When C2N2Se3 (Pnma) is calculated with HSE06+D3(BJ), the formation energy per atom is 0.51 eV per atom.
When In3Cu2Co (P-3m1, No. 164) is calculated with DFT-LDA (remark: doubtful: it includes the strain energy of another functional's geometry), the formation energy per atom is 0.14 eV per atom.
When WPt4Ni3 (I4/mmm) is calculated with r²SCAN, the formation energy per atom is -0.16 eV per atom.
When In2AlAs3 (I4/mmm) is calculated with PET-MAD-S 1.6 (machine-learned potential), the formation energy per atom is -0.15 eV per atom.
We ran GGA-PBEsol on CaCd5As4 (P-3m1) and found that its formation energy per atom is -0.29 eV per atom.
We ran r²SCAN on ZrTi3O (Pm-3m, No. 221) and found that its formation energy per atom is -1.14 eV per atom.
We ran PBEsol+D3(BJ) on Al2B4SbPAs4 (Cm, No. 8) (remark: doubtful: it includes the strain energy of another functional's geometry) and found that its formation energy per atom is 0.05 eV per atom.
When Pd2CrO6 (C2/m, No. 12) (FM state) is calculated with rev-vdW-DF2, the formation energy per atom is -0.95 eV per atom.
We ran r²SCAN on ScHf3P2 (P-4m2, No. 115) and found that its formation energy per atom is -0.93 eV per atom.
We ran r²SCAN on GaHf4O8 (F-43m, No. 216) and found that its formation energy per atom is -3.02 eV per atom.
We ran GGA-PBEsol on Au2MgSiSeTe3 (P1) and found that its formation energy per atom is -0.20 eV per atom.
When wurtzite indium antimonide is calculated with PBEsol+D3, the formation energy per atom is -0.07 eV per atom. When InSb (F-43m) is measured, the formation enthalpy is -30.5 kJ/mol (298.15 K).
When AlCo3Sc2 (P63/mmc, No. 194) is calculated with PET-OMat-S (machine-learned potential), the formation energy per atom is -0.45 eV per atom.
We ran WC on GaCoMg (P4/nmm, No. 129) (remark: doubtful: it includes the strain energy of another functional's geometry) and found that its formation energy per atom is -0.20 eV per atom.
When Ag6CaGe2 (P4/mmm, No. 123) is calculated with WC, the formation energy per atom is -0.18 eV per atom.
When Pb2SeTe (P3m1, No. 156) is calculated with r²SCAN, the formation energy per atom is -0.44 eV per atom.
When EuRbSe2 (R-3m, No. 166) is calculated with r²SCAN, the formation energy per atom is -1.78 eV per atom.
When Hf5Te6Se2 (C2/m, No. 12) is calculated with r²SCAN (remark: doubtful: it includes the strain energy of another functional's geometry), the formation energy per atom is -1.05 eV per atom.
We ran vdW-DF2 on Sc5Ru4Ga (P4/mmm) and found that its formation energy per atom is -0.67 eV per atom.
When SrBaAs2O6 (Cm, No. 8) is calculated with DFT-LDA (remark: doubtful: it includes the strain energy of another functional's geometry), the formation energy per atom is -2.31 eV per atom.
We ran vdW-DF2 on Ca2AlNbO6 (Fm-3m) and found that its formation energy per atom is -3.36 eV per atom.
We ran HSE on half-Heusler SnPtTi and found that its formation energy per atom is -1.00 eV per atom.
We ran GGA-PBEsol on AlIr2Pt3 (Cmmm, No. 65) and found that its formation energy per atom is -0.26 eV per atom.
We ran MS2 on CoPd2Zr (P4/mmm, No. 123) and found that its formation energy per atom is -0.58 eV per atom.
When FeIr5Ta2 (Amm2, No. 38) is calculated with PET-OMat-S (machine-learned potential), the formation energy per atom is -0.58 eV per atom.
We ran MACE-MPA-0 (machine-learned potential) on Cu4As6N12O (I-43m, No. 217) and found that its formation energy per atom is 0.47 eV per atom.
We ran r²SCAN on Y3Rh2NiIn3 (P-62m) and found that its formation energy per atom is -0.77 eV per atom.
We ran MACE-MPA-0 (machine-learned potential) on Ta3FeNi (Cmme) and found that its formation energy per atom is -0.09 eV per atom.
When Ge2SbTe2Se (Pm) is calculated with r²SCAN+rVV10, the formation energy per atom is -0.03 eV per atom.
We ran rVV10 on CI3F (Pnma, No. 62) and found that its formation energy per atom is -0.33 eV per atom.
When AlGaFe6 (P4/mmm, No. 123) is calculated with SevenNet-0 (machine-learned potential), the formation energy per atom is -0.24 eV per atom.
When Pt7CoSi2 (I4/mmm, No. 139) is calculated with GGA-PBEsol, the formation energy per atom is -0.45 eV per atom.